Simulation summary

Calculations on neutral interstitial N (Nᵢ) in ordered In₀.₇₅Ga₀.₂₅N (P-4m2) (32 atoms/cell) with DFT-r2SCAN yield a maximum host-atom displacement of 0.729 Å.